DFT results

When a Pd3Be gate on a-Al2O3 is calculated with DFT (r2SCAN) (remark: a learned potential made the glass), the separated-electrode WF is 4.659 eV and the ideal work of separation with unrelaxed surfaces is 1.414 J/m2.